Calculated properties

When IrRh3La2As4 in P-4m2, no. 115 is calculated with r²SCAN, the magnitude of the Ir quadrupole coupling constant is 314 MHz and the highest-frequency Ir NQR line is 157 MHz.
We ran an optimally tuned hybrid with spin-orbit coupling on tetragonal AuCsCl3 perovskite (on the r2SCAN+rVV10 structure) and found that its calculated bandgap is 1.2 eV.
When OsNa2Br6 in P2_1/c, no. 14 is calculated with r2SCAN+rVV10, the magnitude of the Os quadrupole coupling constant is 712 MHz and the highest-frequency Os NQR line is 357 MHz.
When Gd on In's site in ZnInAlO4 in Cmcm (in the growth that favours it most) is calculated with r2SCAN with HSE06 band edges, the E_form (EF at midgap) is 0.45 eV.
When Ir-193 Moessbauer spectrometry of SnIn2PtIr2Y3 in Amm2, no. 38 is calculated with r²SCAN, the electric quadrupole splitting at the iridium nucleus is 5.44 mm/s, the Vzz at the Ir nucleus is 34.8 ×10²¹ V/m² and the η of the EFG at Ir is 0.29.
We ran r²SCAN on Al4AuPt3Ca2 in P-4m2, no. 115 and found that its magnitude of the Au quadrupole coupling constant is 205 MHz and its highest-frequency Au NQR line is 103 MHz.
When Sc2TeSe2 in Immm is calculated with HSE06 + spin-orbit coupling, the thermoelectric power of the undoped crystal parallel to the b axis at 600 K is -134 μV/K.
When RhLaSr2 in P4/nmm, no. 129 is calculated with r²SCAN, the D(EF) is 0.56 per eV per atom.
When PtP2S6 in C2 is calculated with r2SCAN+rVV10, the Pt RMS displacement per axis at 0 K is 0.031 Å, the P RMS displacement per axis at 0 K is 0.045 Å and the S RMS displacement per axis at 0 K is 0.053 Å.
When CaNi2O10P2 in Fddd, no. 70 is calculated with r2SCAN+U, the avg. Bader vol. (Ca) is 11.9 Å^3, the avg. Bader vol. (Ni) is 8.8 Å^3, the avg. Bader vol. (P) is 2.7 Å^3 and the avg. Bader vol. (O) is 12.9 Å^3.
When PtRhRuNi in I-4m2, no. 119 is calculated with r²SCAN, the Vzz at the Ru nucleus is -0.61 ×10²¹ V/m².
When IrBa2O6 in P6_3mc, no. 186 is calculated with r²SCAN, the square root of the c-axis mean-square displacement (MSD) of Ba at 298 K is 0.103 Å, the r.m.s. amplitude of thermal vibration of Ba transverse to the c-axis at T = 298 K is 0.098 Å, the square root of the c-axis mean-square displacement (MSD) of Ir at 298 K is 0.085 Å, the r.m.s. amplitude of thermal vibration of Ir transverse to the c-axis at T = 298 K is 0.078 Å, the square root of the c-axis mean-square displacement (MSD) of O at 298 K is 0.115 Å and the r.m.s. amplitude of thermal vibration of O transverse to the c-axis at T = 298 K is 0.113 Å.
We ran r2SCAN+U on Co(VO)2(PO4)2·4H2O in P-1 (at 300 K) and found that its κ_lat is 3.9 W/(m K), its phonon thermal conductivity of the isotopically pure crystal is 3.9 W/(m K), its phonon thermal diffusivity is 1.6 mm²/s and its heat-capacity-weighted anharmonic linewidth-to-frequency ratio in percent is 3.3.
We ran r²SCAN on In4Ag2PtBa in R-3m, no. 166 and found that its Vzz at the Ag nucleus is 1.05 ×10²¹ V/m².
We ran GW (G₀W₀@r2SCAN) on NiCaO3 in P6_3mc, no. 186 and found that its calculated min. direct gap is 3.00 eV.
We ran r²SCAN on Au4Cu2Ni in I4/mmm, no. 139 and found that its Vzz at the Au nucleus is 16.3 ×10²¹ V/m², its η of the EFG at Au is 0.14, its magnitude of the Au quadrupole coupling constant is 216 MHz and its highest-frequency Au NQR line is 108 MHz.